formula  system  theory  remark  work function change upon coating [eV]
bare (111)-oriented copper surface  ordered monolayer of the thiol C6H5F9S (R-SH → RS* + ½ H2, R = 1H,1H,2H,2H-perfluorohexyl), packing density 3.04 molecules/nm², 1 per supercell  rev-vdW-DF2  this kind of calculation missed its lab check; without the metal adatoms that real thiolates bind; such changes were mostly too negative  0.00